DFT results

formula	symmetry	system	functional	computed energy gap [eV]
SrCa2Mg2Ga2(11-20) surface	R-3m, rhombohedral	thickness t = 4.8 Å	DFT-HSE06	0.00
BaCaCdAs2(100) surface	Cmc2_1, orthorhombic	thickness t = 6.6 Å	r2SCAN+rVV10	0.66